Formula & Symmetry & System & Functional & ΔH_f [eV/atom] & measured \\
\hline
CeCoInCl₆ & No. 7 & - & r2SCAN+U & -1.68 & - \\
Mg₂Sc₂Se₅ & No. 2 & - & r2SCAN+rVV10 & -1.74 & - \\
chalcopyrite NaPN₂ & No. 122 & - & DFT (r2SCAN) & -0.80 & - \\
Al₂Hf₃N₅ & No. 160 & - & DFT (r2SCAN) & -1.65 & - \\
Ni₃GeS₅ & No. 166 & - & r2SCAN+rVV10 & -0.46 & - \\
La₂Co₃Ru & No. 12 & - & DFT (r2SCAN) & -0.01 & - \\
pyrite-type nickel disulfide & No. 205 & - & r2SCAN+rVV10 & -0.46 & formation enthalpy = -131.4 kJ/mol (298 K) \\
Ni₂TeS₂ & No. 60 & - & r2SCAN+rVV10 & -0.27 & - \\
Cr₂GaN MAX phase & - & - & DFT (PBEsol) & -0.43 & - \\
Fe₈Si & No. 148 & - & DFT (r2SCAN) & -0.12 & - \\
LiCuP2N4 & I-4 & - & DFT (r2SCAN) & -0.62 & - \\
Pr₂Cd₃Sb₄ & No. 63 & non-spin-polarized & r2SCAN+rVV10 & -0.64 & - \\